We ran ωB97M-V without VV10//ωB97X-D3(BJ) on gaseous Pt(CO)2(PF3) (name: dicarbonyl(trifluorophosphine)platinum) (remark: not checked against measurements) and found that its mean static electronic polarizability is 13.4 Å³. We ran ωB97M-V without VV10//ωB97X-D3(BJ) on gaseous GaMe2(CF3) (name: dimethyl(trifluoromethyl)gallium) (remark: not checked against measurements) and found that its mean static electronic polarizability is 10.3 Å³. When gaseous ZrCpMe2 (name: (cyclopentadienyl)dimethylzirconium) is calculated with ωB97M-V without VV10//ωB97X-D3(BJ) (remark: not checked against measurements), the mean static electronic polarizability is 19.0 Å³. We ran ωB97M-V without VV10//ωB97X-D3(BJ) on gaseous TaOCl3 (name: trichlorooxotantalum) (remark: not checked against measurements) and found that its mean static electronic polarizability is 12.2 Å³. When gaseous Si(OMe)4 (name: tetramethoxysilane) is calculated with ωB97M-V without VV10//ωB97X-D3(BJ) (remark: not checked against measurements), the mean static electronic polarizability is 13.1 Å³. We ran ωB97M-V without VV10//ωB97X-D3(BJ) on gaseous MgCl(OiPr) (name: chloro(isopropoxo)magnesium) (remark: not checked against measurements) and found that its mean static electronic polarizability is 11.6 Å³. We ran ωB97M-V without VV10//ωB97X-D3(BJ) on gaseous Si(CF3) (name: (trifluoromethyl)silicon) (remark: not checked against measurements) and found that its mean static electronic polarizability is 7.31 Å³. We ran ωB97M-V without VV10//ωB97X-D3(BJ) on gaseous NiO (name: nickel monoxide) (remark: not checked against measurements) and found that its mean static electronic polarizability is 5.48 Å³. We ran ωB97M-V without VV10//ωB97X-D3(BJ) on gaseous AlH(SiH3) (name: hydrido(silyl)aluminium) (remark: not checked against measurements) and found that its mean static electronic polarizability is 11.4 Å³. When gaseous ZnH(hmds) (name: (bis(trimethylsilyl)amido)hydridozinc) is calculated with ωB97M-V without VV10//ωB97X-D3(BJ) (remark: not checked against measurements), the mean static electronic polarizability is 22.9 Å³. We ran ωB97M-V without VV10//ωB97X-D3(BJ) on gaseous SnMe(OMe)3 (name: trimethoxo(methyl)tin) (remark: not checked against measurements) and found that its mean static electronic polarizability is 14.7 Å³. When gaseous SO2(OH) (name: hydroxodioxosulfur) is calculated with ωB97M-V without VV10//ωB97X-D3(BJ) (remark: not checked against measurements), the mean static electronic polarizability is 4.92 Å³.